Simulation summary

| Compound | System | Functional | Remark | Mean number of Si neighbours of Si | Mean number of Ti neighbors around Si | Mean number of Si neighbors around Ti | Mean number of Ti neighbours of Ti |
|---|---|---|---|---|---|---|---|
| glassy TiSi | no spin polarization, coordination shell cut off at Σr_cov + 0.45 Å | DFT-r2SCAN | a learned potential made the glass | 1.93 | 7.00 | 7.00 | 7.30 |